Within HSE06-D3(BJ) on r2SCAN+rVV10 geometries, an antiparallel bilayer of PtSe2 on ZrS2 midway between AbC AcB and AbC BaC stacking (stacking order: bottom → top, anions: uppercase, in-plane lattices: strained to match) (remark: not checked against measurements; sensitive to the layer spacing, which this method didn't relax) is found to have a relative stacking energy (AbC AcB set to zero) of 32.42 meV per unit cell. a stack of two oppositely oriented SnS₂ monolayers halfway between the AbC AcB and AbC BaC arrangements (site order: bottom to top, uppercase = anion) was studied in DFT (LDA) (remark: not checked against measurements), where its relative stacking energy (AbC AcB set to zero) equals 22.12 meV per unit cell and its interlayer distance between facing atomic planes equals 2.945 Å. an antiparallel bilayer of PtSe2 on HfS2 in AbC CbA stacking (stacking order: bottom → top, anions: uppercase, in-plane lattices: strained to match) was studied in DFT (LDA) (remark: not checked against measurements), where its relative stacking energy (AbC AcB set to zero) equals 67.80 meV per unit cell, its interlayer distance between facing atomic planes equals 3.492 Å and its ΔV (top vacuum − bottom vacuum) equals 230.0 mV. Within r2SCAN+rVV10, a stack of two oppositely oriented HfSe₂ monolayers halfway between the AbC AcB and AbC BaC arrangements (biaxial strain ε = -2%, site order: bottom to top, uppercase = anion) (remark: not checked against measurements) is found to have a relative stacking energy (AbC AcB set to zero) of 12.56 meV per unit cell and an interlayer distance between facing atomic planes of 3.271 Å. Within DFT (LDA), a stack of two oppositely oriented HfS₂ monolayers halfway between the AbC AcB and AbC BaC arrangements (biaxial strain ε = +4%, site order: bottom to top, uppercase = anion) (remark: not checked against measurements) is found to have a relative stacking energy (AbC AcB set to zero) of 11.52 meV per unit cell and an interlayer distance between facing atomic planes of 3.001 Å. an antiparallel bilayer of PtSe2 in AbC CbA stacking (sites lettered from the bottom, anions in capitals) was studied in optB86b-vdW (remark: not checked against measurements; sensitive to the choice of valence shells), where its relative stacking energy (AbC AcB set to zero) equals 129.18 meV per unit cell and its interlayer distance between facing atomic planes equals 3.741 Å. an antiparallel bilayer of PtSe2 on SnS2 with its upper layer shifted 5/12 of the cell's long diagonal from AbC CbA stacking (sites lettered from the bottom, anions in capitals, strained to a common lattice, AbC AcB is at 1/3) was studied in r2SCAN+rVV10 (remark: not checked against measurements), where its relative stacking energy (AbC AcB set to zero) equals 10.87 meV per unit cell, its interlayer distance between facing atomic planes equals 3.140 Å and its ΔV (top vacuum − bottom vacuum) equals 13.2 mV. the PtS₂/PtS₂ bilayer in AbC CbA registry with the top layer rotated in plane by 180° (biaxial strain ε = -2%, site order: bottom to top, uppercase = anion) was studied in HSE06-D3(BJ) on r2SCAN+rVV10 geometries (remark: not checked against measurements; sensitive to the layer spacing, which this method didn't relax), where its relative stacking energy (AbC AcB set to zero) equals 152.67 meV per unit cell. an antiparallel bilayer of SnSe2 with its upper layer shifted 1/6 of the cell's long diagonal from AbC CbA stacking (sites lettered from the bottom, anions in capitals, AbC AcB is at 1/3) was studied in r2SCAN+rVV10 (remark: not checked against measurements), where its relative stacking energy (AbC AcB set to zero) equals 57.20 meV per unit cell, its interlayer distance between facing atomic planes equals 3.579 Å and its ΔV (top vacuum − bottom vacuum) equals 4.7 mV. Within HSE06-D3(BJ) on r2SCAN+rVV10 geometries, an antiparallel bilayer of HfSe2 on ZrSe2 in AbC CbA stacking (stacking order: bottom → top, anions: uppercase, in-plane lattices: strained to match) (remark: not checked against measurements; sensitive to the layer spacing, which this method didn't relax) is found to have a relative stacking energy (AbC AcB set to zero) of 116.30 meV per unit cell. Within r2SCAN+rVV10, an antiparallel bilayer of ZrSe2 with its upper layer shifted 1/6 of the cell's long diagonal from AbC CbA stacking (at -4% biaxial strain, sites lettered from the bottom, anions in capitals, AbC AcB is at 1/3) (remark: not checked against measurements) is found to have a relative stacking energy (AbC AcB set to zero) of 40.49 meV per unit cell, an interlayer distance between facing atomic planes of 3.417 Å and a ΔV (top vacuum − bottom vacuum) of 19.7 mV. Within optB86b-vdW, an antiparallel bilayer of SnSe2 on HfSe2 in AbC CbA stacking (stacking order: bottom → top, anions: uppercase, in-plane lattices: strained to match) (remark: not checked against measurements; sensitive to the choice of valence shells) is found to have a relative stacking energy (AbC AcB set to zero) of 78.17 meV per unit cell and an interlayer distance between facing atomic planes of 3.656 Å. an antiparallel bilayer of PtS2 on HfS2 with its upper layer shifted 1/6 of the cell's long diagonal from AbC CbA stacking (sites lettered from the bottom, anions in capitals, strained to a common lattice, AbC AcB is at 1/3) was studied in r2SCAN+rVV10 (remark: not checked against measurements), where its relative stacking energy (AbC AcB set to zero) equals 49.39 meV per unit cell, its interlayer distance between facing atomic planes equals 3.369 Å and its ΔV (top vacuum − bottom vacuum) equals 47.6 mV.